Task: estimate the r2SCAN result for a P atom occupying an O lattice site (P_O) in corundum (alumina) (charge 0, C2 symmetry, atom: the defect's P, with 4 Al as neighbours).
Answer: highest single-atom vibrational wavenumber with all other atoms frozen 595 1/cm, Einstein wavenumber along the intermediate principal axis (all other atoms fixed) 499 1/cm and Einstein wavenumber along the softest principal axis (all other atoms fixed) 288 1/cm

Q: What does r2SCAN give for an Al atom occupying a B lattice site paired with a C atom occupying a B lattice site (Al_B–C_B) in hexagonal boron nitride (at the measured lattice, charge +1, C1 symmetry, atom: the defect's C, with 3 N as neighbours)?
A: The highest single-atom vibrational wavenumber with all other atoms frozen is 1258 1/cm, the Einstein wavenumber along the intermediate principal axis (all other atoms fixed) is 1165 1/cm and the Einstein wavenumber along the softest principal axis (all other atoms fixed) is 694 1/cm.

Q: What does r2SCAN give for a S atom occupying an O lattice site paired with a missing Zn atom (S_O–v_Zn) in zincite (zinc oxide) (charge 0, Cs symmetry, atom: the defect's S, with 1 O and 2 Zn as neighbours)?
A: The highest single-atom vibrational wavenumber with all other atoms frozen is 368 1/cm, the Einstein wavenumber along the intermediate principal axis (all other atoms fixed) is 288 1/cm and the Einstein wavenumber along the softest principal axis (all other atoms fixed) is 282 1/cm.

Task: estimate the r2SCAN result for N on O's site next to a vacancy of O in cubic Y2O3 (Ia-3) (charge -1, C1 symmetry, atom: the defect's N, with 4 Y as neighbours).
Answer: highest single-atom vibrational wavenumber with all other atoms frozen 562 1/cm, Einstein wavenumber along the intermediate principal axis (all other atoms fixed) 507 1/cm and Einstein wavenumber along the softest principal axis (all other atoms fixed) 434 1/cm